BaSrMgP2 [Cmc21] by r2SCAN+rVV10 and r2SCAN (remark: signs depend on the cell's orientation) => e15 component of the piezoelectric stress tensor 0.05 C/m², e24 component of the piezoelectric stress tensor 0.30 C/m², e31 component of the piezoelectric stress tensor -0.05 C/m², e32 component of the piezoelectric stress tensor 0.44 C/m², e33 component of the piezoelectric stress tensor -0.57 C/m²
orthorhombic As2O5 by DFT-r2SCAN (remark: signs depend on the cell's orientation) => e14 component of the piezoelectric stress tensor 0.12 C/m², e25 component of the piezoelectric stress tensor -0.04 C/m², e36 component of the piezoelectric stress tensor 0.05 C/m²
As3Cd2Ge2P [#5] by r2SCAN+rVV10 and r2SCAN (remark: signs depend on the cell's orientation) => e34 component of the piezoelectric stress tensor -0.01 C/m², e36 component of the piezoelectric stress tensor -0.11 C/m²
Sr2YGaS5 [Cmc21] by DFT-r2SCAN (remark: signs depend on the cell's orientation) => e15 component of the piezoelectric stress tensor 0.12 C/m², e24 component of the piezoelectric stress tensor 0.00 C/m², e31 component of the piezoelectric stress tensor 0.09 C/m², e32 component of the piezoelectric stress tensor 0.23 C/m², e33 component of the piezoelectric stress tensor -0.09 C/m²
Al4BaO8Sr [#44] by DFT-r2SCAN (remark: signs depend on the cell's orientation) => e15 component of the piezoelectric stress tensor 0.10 C/m², e24 component of the piezoelectric stress tensor 0.01 C/m², e31 component of the piezoelectric stress tensor -0.14 C/m², e32 component of the piezoelectric stress tensor 0.21 C/m², e33 component of the piezoelectric stress tensor -1.19 C/m²
B2H8Mn [#118] by r2SCAN and HSE06 (remark: signs depend on the cell's orientation) => e15 component of the piezoelectric stress tensor 0.02 C/m², e31 component of the piezoelectric stress tensor 0.01 C/m²
Ga2STe3Zn [#1] by r2SCAN+rVV10 and r2SCAN (remark: signs depend on the cell's orientation) => e21 component of the piezoelectric stress tensor -0.03 C/m², e22 component of the piezoelectric stress tensor 0.06 C/m², e23 component of the piezoelectric stress tensor 0.00 C/m², e24 component of the piezoelectric stress tensor -0.01 C/m², e25 component of the piezoelectric stress tensor -0.04 C/m², e26 component of the piezoelectric stress tensor -0.02 C/m²
O7Si2SnZr [#5] by DFT-r2SCAN (remark: signs depend on the cell's orientation) => e14 component of the piezoelectric stress tensor -4.09 C/m², e16 component of the piezoelectric stress tensor 2.45 C/m², e21 component of the piezoelectric stress tensor -0.09 C/m², e22 component of the piezoelectric stress tensor -0.29 C/m², e23 component of the piezoelectric stress tensor -0.17 C/m², e25 component of the piezoelectric stress tensor -0.33 C/m²
Ca4O19Ru6 [#197] by r2SCAN and HSE06 (remark: signs depend on the cell's orientation) => e14 component of the piezoelectric stress tensor -0.55 C/m²
MgSe2Zn [#31] by r2SCAN+rVV10 and r2SCAN (remark: signs depend on the cell's orientation) => e15 component of the piezoelectric stress tensor 0.11 C/m², e24 component of the piezoelectric stress tensor 0.12 C/m², e31 component of the piezoelectric stress tensor 0.13 C/m², e32 component of the piezoelectric stress tensor 0.16 C/m², e33 component of the piezoelectric stress tensor -0.30 C/m²
low-temperature 2H-BaMnO3 by r2SCAN+U and HSE06 (remark: signs depend on the cell's orientation) => e15 component of the piezoelectric stress tensor -0.03 C/m², e31 component of the piezoelectric stress tensor -0.42 C/m², e33 component of the piezoelectric stress tensor -1.54 C/m²
CuGaGeS4 [I-4] by DFT-r2SCAN (remark: signs depend on the cell's orientation) => e14 component of the piezoelectric stress tensor 0.09 C/m², e15 component of the piezoelectric stress tensor 0.08 C/m², e31 component of the piezoelectric stress tensor 0.01 C/m², e36 component of the piezoelectric stress tensor 0.12 C/m²
BaLaNO [#29] by DFT-r2SCAN (remark: signs depend on the cell's orientation) => e15 component of the piezoelectric stress tensor 0.04 C/m², e24 component of the piezoelectric stress tensor 0.08 C/m², e31 component of the piezoelectric stress tensor 0.30 C/m², e32 component of the piezoelectric stress tensor 0.34 C/m², e33 component of the piezoelectric stress tensor -2.43 C/m²
CoMnCr2O6 [R3] by r2SCAN+U and HSE06 (remark: signs depend on the cell's orientation) => e11 component of the piezoelectric stress tensor 0.22 C/m², e14 component of the piezoelectric stress tensor 0.17 C/m², e15 component of the piezoelectric stress tensor 0.17 C/m², e22 component of the piezoelectric stress tensor 0.05 C/m², e31 component of the piezoelectric stress tensor 0.23 C/m², e33 component of the piezoelectric stress tensor 0.01 C/m²
LiAlAs2O7 [C2] by DFT-r2SCAN (remark: signs depend on the cell's orientation) => e14 component of the piezoelectric stress tensor -0.74 C/m², e16 component of the piezoelectric stress tensor 0.32 C/m², e21 component of the piezoelectric stress tensor 0.12 C/m², e22 component of the piezoelectric stress tensor -0.52 C/m², e23 component of the piezoelectric stress tensor -0.13 C/m², e25 component of the piezoelectric stress tensor -0.36 C/m²
MoO5Sr2 [#1] by DFT-r2SCAN (remark: signs depend on the cell's orientation) => e11 component of the piezoelectric stress tensor -0.51 C/m², e12 component of the piezoelectric stress tensor -0.01 C/m², e13 component of the piezoelectric stress tensor 0.00 C/m², e14 component of the piezoelectric stress tensor 0.01 C/m², e15 component of the piezoelectric stress tensor 0.00 C/m², e16 component of the piezoelectric stress tensor 0.00 C/m²
AsAu3S3 [#161] by DFT-r2SCAN (remark: signs depend on the cell's orientation) => e15 component of the piezoelectric stress tensor -0.13 C/m², e22 component of the piezoelectric stress tensor -0.02 C/m², e31 component of the piezoelectric stress tensor -0.16 C/m², e33 component of the piezoelectric stress tensor -0.39 C/m²
MgMnS4Zn2 [#121] by r2SCAN and HSE06 (remark: signs depend on the cell's orientation) => e14 component of the piezoelectric stress tensor -0.21 C/m², e36 component of the piezoelectric stress tensor -0.15 C/m²
Bi3O12SbW2 [#1] by DFT-r2SCAN (remark: signs depend on the cell's orientation) => e31 component of the piezoelectric stress tensor 0.41 C/m², e32 component of the piezoelectric stress tensor 1.31 C/m², e33 component of the piezoelectric stress tensor -1.38 C/m², e34 component of the piezoelectric stress tensor 0.67 C/m², e35 component of the piezoelectric stress tensor -0.20 C/m², e36 component of the piezoelectric stress tensor 0.18 C/m²
Ga2SeSi [#122] by DFT-r2SCAN (remark: signs depend on the cell's orientation) => e14 component of the piezoelectric stress tensor 0.40 C/m², e36 component of the piezoelectric stress tensor 0.39 C/m²
AsK3S3 [#198] by r2SCAN+rVV10 and r2SCAN (remark: signs depend on the cell's orientation) => e14 component of the piezoelectric stress tensor 0.01 C/m²
C4H5LiO6 [#4] by r2SCAN+rVV10 and r2SCAN (remark: signs depend on the cell's orientation) => e14 component of the piezoelectric stress tensor -0.03 C/m², e16 component of the piezoelectric stress tensor -0.13 C/m², e21 component of the piezoelectric stress tensor -0.09 C/m², e22 component of the piezoelectric stress tensor -0.03 C/m², e23 component of the piezoelectric stress tensor -0.06 C/m², e25 component of the piezoelectric stress tensor 0.01 C/m²
wurtzite-stannite Cu2GeHgS4 [#31] by DFT-r2SCAN (remark: signs depend on the cell's orientation) => e15 component of the piezoelectric stress tensor 0.26 C/m², e24 component of the piezoelectric stress tensor 0.11 C/m², e31 component of the piezoelectric stress tensor 0.21 C/m², e32 component of the piezoelectric stress tensor 0.29 C/m², e33 component of the piezoelectric stress tensor -0.37 C/m²
SnSbF5 [Cc] by DFT-r2SCAN (remark: signs depend on the cell's orientation) => e11 component of the piezoelectric stress tensor 2.02 C/m², e12 component of the piezoelectric stress tensor -0.22 C/m², e13 component of the piezoelectric stress tensor 0.80 C/m², e15 component of the piezoelectric stress tensor 1.12 C/m², e24 component of the piezoelectric stress tensor -0.37 C/m², e26 component of the piezoelectric stress tensor 0.12 C/m²